Computed values

## reconstructed variant of F-bearing amorphous SiO2, one impact of a neutral 5 eV F atom, at normal incidence, lateral offsets 0.56 Å from F (1.4 Å down from the top) and 0.92 Å from Si (2.3 Å down from the top), surface at 0 K, at F_max on the projectile
PBEsol on r2SCAN geometries results
remark: not checked against measurements; one trajectory, not a mean; a learned potential made the glass
E_pot relative to the resting slab plus the isolated projectile: 1.80 eV

## bare Mo(110), one impact of a neutral 50 eV Ar atom, incident along the normal, aimed at a point 0.1 Å from the highest Mo atom, on a line that passes 0.10 Å from Mo at the top and 1.47 Å from Mo 2.1 Å below the top, slab at 0 K, at the moment of the greatest force on the projectile
PBEsol on r2SCAN geometries results
remark: not checked against measurements; one trajectory, not a mean
E_pot relative to the resting slab plus the isolated projectile: 35.00 eV

## fluorinated m-HfO2(-111) (18.3 F nm⁻²) after 2.3 nm⁻² O → 2 F exchanges, one impact of a neutral 25 eV Ar atom, normal-incidence trajectory, lateral offset 1.32 Å from F (1.0 Å above top) and 0.56 Å from Hf (0.5 Å below top), T = 0 K, evaluated when the force on the projectile is greatest
r2SCAN+rVV10 on r2SCAN geometries results
remark: not checked against measurements; one trajectory, not a mean
E_pot relative to the resting slab plus the isolated projectile: 11.10 eV

## freestanding monolayer h-BN, one impact of a neutral 25 eV H atom, incident along the normal, aimed at a point 0.1 Å from the highest B atom, on a line that passes 0.10 Å from B at the top and 1.38 Å from N at the top, slab at 0 K, at the moment of the greatest force on the projectile
PBEsol on r2SCAN geometries results
remark: not checked against measurements; one trajectory, not a mean
E_pot relative to the resting slab plus the isolated projectile: 22.48 eV

## Si(100)-(2×1), with one Br on each dimer atom, one impact of a neutral 25 eV Ne atom, incident along the normal, aimed at a point 0.1 Å from the highest Si atom, on a line that passes 0.77 Å from Br 2.1 Å above the top and 0.10 Å from Si at the top, slab at 0 K, at the moment of the greatest force on the projectile
r2SCAN results
remark: not checked against measurements; one trajectory, not a mean
E_pot relative to the resting slab plus the isolated projectile: 14.86 eV

## (2×1)-reconstructed Si0.5Ge0.5(100) surface with every dimer atom capped by a single Cl, one impact of a neutral 50 eV Ar atom, 0° incidence (along the normal), aimed 0.1 Å from the top Si atom, passing an Cl 1.9 Å above the top at 0.64 Å and an Si at the top at 0.10 Å, slab temperature 0 K, at the time the force on the projectile peaks
r2SCAN+rVV10 on r2SCAN geometries results
remark: not checked against measurements; one trajectory, not a mean
E_pot relative to the resting slab plus the isolated projectile: 20.50 eV

## pristine TiN(100), one impact of a neutral 50 eV Ar atom, incidence 0° from the normal, target 0.1 Å from the outermost atom, N, straight path 0.10 Å from N at the top and 0.10 Å from Ti located 2.2 Å below the top, T_slab = 0 K, at the projectile's maximum-force instant
r2SCAN+rVV10 on r2SCAN geometries results
remark: not checked against measurements; one trajectory, not a mean
E_pot relative to the resting slab plus the isolated projectile: 20.03 eV

## GaN(0001) carrying 3 Cl per 4 outermost Ga, one impact of a neutral 25 eV Ar atom, at normal incidence, aiming point 0.1 Å from the highest-lying atom (Cl), impact line 0.13 Å from Cl 2.1 Å higher than the top and 0.40 Å from Ga at the top, slab temperature 0 K, at the maximum of the force on the projectile
PBEsol on r2SCAN geometries results
remark: not checked against measurements; one trajectory, not a mean
E_pot relative to the resting slab plus the isolated projectile: 12.57 eV